Computed values

Compound  Space group  Case  Method  Remark  Result  experiment
Au3NbSe3Te  No. 160  -  PET-OMAD-S (machine-learned potential)  -  average volume per atom 28 Å^3/atom  -
hafnium zirconium molybdenum germanide (HfZrMo2Ge2)  No. 107  -  DFT (LDA)  -  near-Fermi-level density of states (DOS, window half-width ≈ 0.2 eV) 0.556 states/eV per atom  -
SnPtS3Se  No. 12  -  BLYP  doubtful: it includes the strain energy of another functional's geometry  formation energy -0.3 eV per atom  -
intermetallic NiAu2Ga  No. 47  -  r2SCAN+rVV10  -  formation energy 0.0 eV per atom  -
1T-MnSe2  -  (0001) plane strained biaxially by +2.25%, remaining dimensions unchanged  MS-PBEl  -  magnetic moment 1.0 Bohr magnetons per atom  MnSe2 (P-3m1): saturation moment per atom = 1.3 μB (monolayer, film, approximate, MBE-grown on GaSe-seeded GaAs)
IrWO4  I41md  -  optB86b-vdW  doubtful: a missing or small moment may come from starting with too little spin, or none  largest on-site spin moment 0.000 Bohr magnetons  -
In2AlP2As  P3m1  -3% biaxial strain in the (0001) plane  PET-MAD-S 1.6 (machine-learned potential)  -  strain energy 20.28 meV per atom; average in-plane stress (tensile positive) -4.591 GPa  -
intermetallic TiTaCu2  No. 187  -  optB88-vdW  doubtful: it includes the strain energy of another functional's geometry  formation energy 0.2 eV per atom  -